Simulation summary

Calculations on MoO2Cl2 adsorbed on a full inhibitor layer of butanoic acid (bound by nPrCOOH + OH* → C4H7O2* + H2O; 3.4 per nm²) on a-SiO2 with an OH site density of 4.1 sites/nm² (lateral cell area: 1.45 nm²) with transition-state theory on ωB97M-V//r²SCAN+rVV10 (remark: not checked against measurements; one patch of a glass that a learned potential made; the slab has a lower form; with estimated vibrations) yield an Arrhenius activation energy of molecular desorption at 400 °C of 0.83 eV, a log10(k_des/s⁻¹) for molecular desorption at 250 °C of 9.9, a log10(k_des/s⁻¹) for molecular desorption at 400 °C of 11.7 and a log10(k_des/s⁻¹) for molecular desorption at 550 °C of 12.8.